1. Sr5Ca2 (space group C2/c): r²SCAN smallest interatomic separation 4.101 Å
2. NbWGe$_2$Si$_2$ (space group C2/m): r²SCAN smallest interatomic separation 2.650 Å
3. Pt$_2$GaSi (space group P2$_1$/m): r²SCAN smallest interatomic separation 2.406 Å
4. ScCr2Te4 (space group C2/m): r²SCAN smallest interatomic separation 2.730 Å
5. TiAl$_5$ (space group C2/m): r²SCAN smallest interatomic separation 2.784 Å
6. Co$_3$Ni$_8$ (space group C2/m): PBEsol smallest interatomic separation 2.423 Å
7. Fe$_3$Pt$_2$Ni (space group C2/m): PBEsol smallest interatomic separation 2.530 Å
8. Ga$_6$P$_2$As$_3$Sb (space group Cm): HSE06 smallest interatomic separation 2.380 Å
9. FrRbO$_4$ (space group C2/m): r²SCAN smallest interatomic separation 1.331 Å
10. Rb$_2$ZrCl$_4$Br$_2$ (space group C2/m): HSE06 smallest interatomic separation 2.462 Å
11. Zr3Co2Ga4 (space group C2/m): r²SCAN smallest interatomic separation 2.335 Å
12. Sr2ZnO3 (space group C2/c): HSE06 smallest interatomic separation 1.950 Å
13. MoInO$_4$ (space group P2$_1$/c): PBEsol smallest interatomic separation 1.889 Å
14. Ba$_2$MnB$_2$O$_6$ (space group C2/m): HSE06 (remark: not the ground state) smallest interatomic separation 1.375 Å
15. Ba$_3$Sc$_2$Bi$_4$ (space group C2/m): HSE06 smallest interatomic separation 2.795 Å
16. IrBiSe (space group P2$_1$/c): r²SCAN smallest interatomic separation 2.526 Å
17. Ga5PAs2Sb2 (space group Cm): r²SCAN smallest interatomic separation 2.376 Å
18. In$_3$P$_2$As (space group C2): HSE06 smallest interatomic separation 2.556 Å
19. CoCuAl (space group P2$_1$/m): r²SCAN smallest interatomic separation 2.443 Å
20. Ga2AsSb (space group P21): r²SCAN smallest interatomic separation 2.602 Å
21. Pt$_7$Cu$_5$ (space group C2/m): r²SCAN smallest interatomic separation 2.650 Å
22. Pb3S2I2 (space group C2/m): HSE06 smallest interatomic separation 2.723 Å
23. chromium diarsenide (space group C2/m): PBEsol smallest interatomic separation 2.418 Å
24. Y6C2N (space group C2/m): r²SCAN smallest interatomic separation 2.429 Å